DFT (r2SCAN) gives the (110) face of TiVGe<sub>2</sub>Si<sub>2</sub> (F222, no. 22) (8.4 Å thick layer) (remark: doubtful: it includes the strain energy of another functional's geometry) a surface energy γ of 2.05 J/m².